According to SOGGA, NiCo2W (P4/mmm) has an energy of formation of -0.07 eV per atom.
According to RPA@r2SCAN, HgZnO2 (R-3m) (remark: doubtful: it includes the strain energy of another functional's geometry) has an energy of formation of -0.98 eV per atom.
At the SevenNet-0 (machine-learned potential) level, Sc2GeSnO6 (R3) shows an energy of formation of -2.40 eV per atom.
At the DFT-LDA level, MgGeSb2 (I-42d) (remark: doubtful: it includes the strain energy of another functional's geometry) shows an energy of formation of -0.05 eV per atom.
At the MACE-MPA-0 (machine-learned potential) level, InBa5 (P4/mmm) shows an energy of formation of -0.14 eV per atom.
At the vdW-DF3-opt1 level, Hf5BN4 (I4/m) shows an energy of formation of -1.78 eV per atom.
According to HSE06 hybrid DFT, GaZn2Hf3 (P4/mmm) has an energy of formation of -0.23 eV per atom.
At the PET-OMat-S (machine-learned potential) level, PdMnFe2 (Cmmm) (remark: not the ground state) shows an energy of formation of 0.11 eV per atom.
According to PET-OMAD-S (machine-learned potential), Ca4Zn2SbAsBi2 (Cm) has an energy of formation of -0.78 eV per atom.
According to DFT (PBEsol), NiSr2P (Amm2) has an energy of formation of -0.62 eV per atom.
At the DFT-LDA level, NbW2Mo5 (I4/mmm) (remark: doubtful: it includes the strain energy of another functional's geometry) shows an energy of formation of -0.04 eV per atom.
According to DFT (PBEsol), Zn4Cs2Rb2AsP3 (Cm) has an energy of formation of -0.41 eV per atom.
According to r2SCAN meta-GGA, SrCrF6 (R-3m) has an energy of formation of -3.35 eV per atom.
At the MACE-MPA-0 (machine-learned potential) level, Ti6Mn3TlIn2 (Cmmm) (remark: doubtful: it relaxed to a cell whose proportions differ from the given one's by over 8%) shows an energy of formation of -0.19 eV per atom.
At the TM level, Cu3Al (P4/mmm) shows an energy of formation of -0.17 eV per atom. In experiments on Cu3Al (phase not stated), the formation enthalpy is -16.8 kcal/mol, or -0.182 eV/atom (298 K).
According to DFT (PBEsol), AgGaSe2 (P42/m) has an energy of formation of -0.31 eV per atom. Experiment gives AgGaSe2 (I-42d) a formation enthalpy of -239.4 kJ/mol (298 K, EMF).
At the revTPSS level, ZnCa3O4 (Cmmm) (remark: doubtful: it includes the strain energy of another functional's geometry) shows an energy of formation of -2.54 eV per atom.
At the r2SCAN meta-GGA level, BaGaPO (P3m1) shows an energy of formation of -1.73 eV per atom.
At the PET-OMat-S (machine-learned potential) level, Pd2Ga3 (P-3m1) shows an energy of formation of -0.52 eV per atom.
At the LAK level, Al3Rh2IrRu3Ti3 (Imm2) (remark: doubtful: it includes the strain energy of another functional's geometry) shows an energy of formation of -1.09 eV per atom.
According to r2SCAN meta-GGA, Hf2Ti2O (P4/mmm) has an energy of formation of -1.12 eV per atom.
According to MACE-MPA-0 (machine-learned potential), Ti3NbAl4 (C2) has an energy of formation of -0.34 eV per atom.
According to DFT (PBEsol), Mg6AgGa2 (P-62m) has an energy of formation of -0.16 eV per atom.
At the optB88-vdW level, PdIn2 (P4/mmm) (remark: doubtful: it includes the strain energy of another functional's geometry) shows an energy of formation of -0.29 eV per atom.